Q: What does hybrid DFT (HSE06) give for the N–vacancy complex (N_B–Va_B) in h-boron nitride (space group P6_3/mmc) (at the measured lattice, charge 0, spin 1/2, about Cs symmetry, nucleus: N with 2 B at 1.39 Å, with the most spin)?
A: The ¹⁴N HFC principal value A_ii (lowest in magnitude) is 80.2 MHz, the ¹⁴N HFC principal value A_ii (second largest in magnitude) is 83.7 MHz, the largest-magnitude principal value of the ¹⁴N hyperfine tensor is 157 MHz and the core spin-polarisation contribution to the ¹⁴N Fermi contact term is -24.4 MHz.

Task: estimate the hybrid DFT (HSE06) result for the Sc–vacancy complex (Sc_Al–Va_N) in aluminum nitride (charge -2, spin 1/2, about C1 symmetry, nucleus: N with 4 Al at 1.85 to 1.98 Å, 3.55 Å from the atom with the most spin).
Answer: ¹⁴N HFC principal value A_ii (lowest in magnitude) 20.8 MHz, ¹⁴N HFC principal value A_ii (second largest in magnitude) 21.0 MHz, largest-magnitude principal value of the ¹⁴N hyperfine tensor 27.1 MHz and core spin-polarisation contribution to the ¹⁴N Fermi contact term -1.62 MHz

Task: estimate the hybrid DFT (HSE06) result for the O–vacancy complex (O_N–Va_N) in gallium nitride (charge +1, spin 1/2, about Cs symmetry, nucleus: N with 4 Ga at 1.94 to 1.95 Å, 3.73 Å from the atom with the most spin, mean of 2 alike).
Answer: ¹⁴N HFC principal value A_ii (lowest in magnitude) 11.6 MHz, ¹⁴N HFC principal value A_ii (second largest in magnitude) 11.7 MHz, largest-magnitude principal value of the ¹⁴N hyperfine tensor 16.0 MHz and core spin-polarisation contribution to the ¹⁴N Fermi contact term -1.17 MHz

Task: estimate the hybrid DFT (HSE06) result for the B–N complex (B_Si–N_O) in disilicon dinitride oxide (space group Cmc2_1) (charge 0, spin 1, about C1 symmetry, nucleus: N with 1 B at 1.56 Å and 2 Si at 1.72 Å, 2.47 Å from the atom with the most spin).
Answer: ¹⁴N HFC principal value A_ii (lowest in magnitude) 3.76 MHz, ¹⁴N HFC principal value A_ii (second largest in magnitude) 3.93 MHz, largest-magnitude principal value of the ¹⁴N hyperfine tensor 11.1 MHz and core spin-polarisation contribution to the ¹⁴N Fermi contact term -2.28 MHz